First-principles data

[PBEsol] ordered In0.25Ga0.75Sb0.5As0.5 (space group R3m): E_form = -0.2 eV/atom
[LDA] HfSn2GeO8 (space group Cmmm): E_form = -2.4 eV/atom
[PET-OMAD-S (machine-learned potential)] Li2GeSe3 (space group Imm2): E_form = -0.8 eV/atom
[PBEsol] AgCr4NiS8 (space group F-43m) (remark: doubtful): E_form = -0.6 eV/atom